When the gas-phase ion-pair formation e⁻ + GaMe3(OMe2) → GaMe2(OMe2)⁺ + CH3⁻ + e⁻ is calculated with PBE0-D3(BJ)//ωB97X-D3(BJ) (remark: not checked against measurements), the thermochemical threshold energy at 0 K is 8.16 eV.
When the gas-phase ion-pair formation e⁻ + HfMeF → HfMe⁺ + F⁻ + e⁻ is calculated with B2GP-PLYP-D3(BJ)//ωB97X-D3(BJ) (remark: not checked against measurements; the spin-orbit correction may lower a closed shell slightly too much), the thermochemical threshold energy at 0 K is 9.86 eV.
We ran ωB97M-V//ωB97X-D3(BJ) on dissociative ionization of gaseous TiFCl into TiCl + F⁺ + 2 e⁻ by electron impact (remark: not checked against measurements) and found that its thermochemical threshold energy at 0 K is 23.81 eV.
We ran B2GP-PLYP-D3(BJ)//ωB97X-D3(BJ) on O atom elimination from O2CH upon gas-phase electron capture to leave the HCO⁻ anion (parent molecule: the neutral radical of the formato ligand) (remark: not checked against measurements) and found that its thermochemical threshold energy at 0 K is 3.84 eV.
When the gas-phase ion-pair formation e⁻ + SiCl2(NCMe) → SiCl(NCMe)⁺ + Cl⁻ + e⁻ (NCMe: acetonitrile) is calculated with PBE0-D3(BJ)//ωB97X-D3(BJ) (remark: not checked against measurements), the thermochemical threshold energy at 0 K is 6.67 eV.
We ran ωB97M-V//ωB97X-D3(BJ) on the gas-phase dissociative electron attachment e⁻ + Mo(CO)2(PF3) → Mo(CO)2 + PF3⁻ (remark: not checked against measurements; a ground state's spin is unsure) and found that its thermochemical threshold energy at 0 K is 2.68 eV.
We ran ωB97M-V//ωB97X-D3(BJ) on the gas-phase dissociative ionization e⁻ + WO2F2 → WOF2 + O⁺ + 2 e⁻ (remark: not checked against measurements) and found that its thermochemical threshold energy at 0 K is 20.64 eV.
When the gas-phase dissociative ionization e⁻ + GeH2(py) → GeH2⁺ (as loosely held pieces) + pyridine + 2 e⁻ (py: pyridine) is calculated with r²SCAN-D4//ωB97X-D3(BJ) (remark: not checked against measurements), the thermochemical threshold energy at 0 K is 10.08 eV.
When the gas-phase dissociative electron attachment e⁻ + SiMe3(nPr) → SiMe3⁻ + nPr is calculated with CCSD(T)//ωB97X-D3(BJ) (remark: not checked against measurements), the thermochemical threshold energy at 0 K is 2.90 eV.
When the gas-phase dissociative electron attachment e⁻ + HfCl3(O2CH) → HfCl2(O2CH)⁻ + Cl is calculated with PBE0-D3(BJ)//ωB97X-D3(BJ) (remark: not checked against measurements), the thermochemical threshold energy at 0 K is 4.08 eV.
When the gas-phase DI channel e⁻ + RhCl4 → 2e⁻ + RhCl3⁺ + Cl is calculated with CCSD(T)//ωB97X-D3(BJ) (remark: not checked against measurements; a ground state's spin is unsure), the thermochemical threshold energy at 0 K is 11.92 eV.
We ran ωB97M-V//ωB97X-D3(BJ) on the gas-phase ion-pair formation e⁻ + IrCp(C2H4)(CO) → Ir(C2H4)(CO)⁺ + Cp⁻ + e⁻ (remark: not checked against measurements) and found that its thermochemical threshold energy at 0 K is 10.06 eV.
We ran r²SCAN-D4//ωB97X-D3(BJ) on the gas-phase dissociative electron attachment e⁻ + InMe2(SMe) → InMe2 + SMe⁻ (remark: not checked against measurements) and found that its thermochemical threshold energy at 0 K is 1.30 eV.
When the gas-phase dissociative electron attachment e⁻ + C6H5Cl → C6H4Cl (SMILES Clc1[c]cccc1) + H⁻ (parent molecule: chlorobenzene) is calculated with r²SCAN-D4//ωB97X-D3(BJ) (remark: not checked against measurements), the thermochemical threshold energy at 0 K is 3.96 eV.
When the gas-phase ion-pair formation e⁻ + W(CO)4(CNMe) → W(CO)3(CNMe)⁻ + CO⁺ + e⁻ (CNMe: methyl isocyanide) is calculated with PBE0-D3(BJ)//ωB97X-D3(BJ) (remark: not checked against measurements), the thermochemical threshold energy at 0 K is 14.40 eV.
We ran CCSD(T)//ωB97X-D3(BJ) on the gas-phase ion-pair formation e⁻ + Te(NH2)(NEtMe) → Te(NH2)⁻ + NEtMe⁺ (rearranged) + e⁻ (remark: not checked against measurements) and found that its thermochemical threshold energy at 0 K is 5.52 eV.
We ran PBE0-D3(BJ)//ωB97X-D3(BJ) on dissociative electron ionization of gaseous Cu(allyl) to Cu⁺, an allyl radical and 2 electrons (remark: not checked against measurements) and found that its thermochemical threshold energy at 0 K is 9.66 eV.
When the gas-phase dissociative electron attachment e⁻ + Sn(iPr)(NMe2)2 → Sn(NMe2)2⁻ + iPr is calculated with r²SCAN-D4//ωB97X-D3(BJ) (remark: not checked against measurements), the thermochemical threshold energy at 0 K is 0.03 eV.
We ran r²SCAN-D4//ωB97X-D3(BJ) on dissociative ionization of gaseous ReO3(OH) into ReO2(OH) + O⁺ + 2 e⁻ by electron impact (remark: not checked against measurements) and found that its thermochemical threshold energy at 0 K is 20.04 eV.
We ran ωB97M-V//ωB97X-D3(BJ) on the gas-phase dissociative ionization e⁻ + ZnMe(hmds) → Zn(hmds)⁺ + CH3 + 2 e⁻ (hmds: bis(trimethylsilyl)amido) (remark: not checked against measurements) and found that its thermochemical threshold energy at 0 K is 10.61 eV.
We ran B2GP-PLYP-D3(BJ)//ωB97X-D3(BJ) on the dipolar dissociation (DD) channel e⁻ + GeCl2(OH) → [OH]⁻ + [GeCl2]⁺ + e⁻ (gas phase) (remark: not checked against measurements) and found that its thermochemical threshold energy at 0 K is 10.55 eV.
When dissociative ionization of gaseous SiFCl2Br into SiFClBr + Cl⁺ + 2 e⁻ by electron impact is calculated with B2GP-PLYP-D3(BJ)//ωB97X-D3(BJ) (remark: not checked against measurements), the thermochemical threshold energy at 0 K is 17.55 eV.
When the gas-phase dissociative electron attachment e⁻ + ZnEt(SMe) → ZnEt + SMe⁻ is calculated with CCSD(T)//ωB97X-D3(BJ) (remark: not checked against measurements), the thermochemical threshold energy at 0 K is 1.62 eV.
When the gas-phase dissociative ionization e⁻ + AsH2(SiH3) → AsH2⁺ + SiH3 + 2 e⁻ is calculated with CCSD(T)//ωB97X-D3(BJ) (remark: not checked against measurements), the thermochemical threshold energy at 0 K is 12.06 eV.
We ran PBE0-D3(BJ)//ωB97X-D3(BJ) on the gas-phase dissociative electron attachment e⁻ + Ru(chd)(CO) → Ru(CO)⁻ + chd (chd: 1,3-cyclohexadiene) (remark: not checked against measurements) and found that its thermochemical threshold energy at 0 K is 1.56 eV.
We ran ωB97M-V//ωB97X-D3(BJ) on the gas-phase DI process e⁻ + Te(NCO)2 → 2e⁻ + Te(NCO)⁺ + NCO (remark: not checked against measurements) and found that its thermochemical threshold energy at 0 K is 11.20 eV.
We ran ωB97M-V//ωB97X-D3(BJ) on the gas-phase dissociative electron attachment e⁻ + 2-C5F8 → CF3CF2CCCF2 + F⁻ (parent molecule: octafluoro-2-pentyne) (remark: not checked against measurements) and found that its thermochemical threshold energy at 0 K is 1.54 eV.
We ran r²SCAN-D4//ωB97X-D3(BJ) on the gas-phase dissociative ionization e⁻ + GaMe(OH)2 → GaMe(OH) + OH⁺ + 2 e⁻ (remark: not checked against measurements) and found that its thermochemical threshold energy at 0 K is 17.31 eV.
When the gas-phase ion-pair formation e⁻ + SnH3(OH) → SnH2(OH)⁺ + H⁻ + e⁻ is calculated with r²SCAN-D4//ωB97X-D3(BJ) (remark: not checked against measurements), the thermochemical threshold energy at 0 K is 9.90 eV.
We ran B2GP-PLYP-D3(BJ)//ωB97X-D3(BJ) on the gas-phase DEA pathway from Mg(NH2)2 to the fragment anion NH2⁻ and its neutral counterpart Mg(NH2) (remark: not checked against measurements) and found that its thermochemical threshold energy at 0 K is 2.90 eV.
We ran r²SCAN-D4//ωB97X-D3(BJ) on the electron-induced heterolytic cleavage OsBr4 → OsBr3⁺ + Br⁻ in the gas phase (remark: not checked against measurements; a ground state's spin is unsure) and found that its thermochemical threshold energy at 0 K is 7.62 eV.
When the gas-phase dissociative electron attachment e⁻ + SiI(OMe) → SiI + OCH3⁻ is calculated with ωB97M-V//ωB97X-D3(BJ) (remark: not checked against measurements), the thermochemical threshold energy at 0 K is 3.24 eV.